| crystal | space group | method | result |
|---|---|---|---|
| CdHg3Zn2Se6 | P3m1 | Stillinger-Weber (force field) | bulk modulus 57 GPa |
| MnNiGeSn | F-43m | GGA-PBE | net moment 1.05 μB per atom |